r2SCAN+rVV10 gives body-centered tetragonal indium (001)/cubic Laves phase NdPt2 (111), coincidence cell 4 a work of separation of 2.58 J/m², a shortest distance across of 2.68 Å and a contact potential of 0.138 eV.
r2SCAN+rVV10 predicts that δ-Ni2Si (101)/hexagonal tungsten disulfide (0001) (remark: this method failed a lab check: work of separation) has a work of separation of 0.955 J/m².
r2SCAN+rVV10 with HSE06 band edges gives sillenite bismuth silicon oxide (110) covered by zinc-blende beryllium telluride (110) a valence offset (film less substrate) of 1.80 eV and a conduction offset (film less substrate) of 0.818 eV.
r2SCAN+rVV10 with HSE06 band edges predicts that P-3m1 CaO2H2(0001) on P63mc ZnO(0001)B, fit 3 has a valence offset (film less substrate) of -1.92 eV and a conduction offset (film less substrate) of 1.70 eV.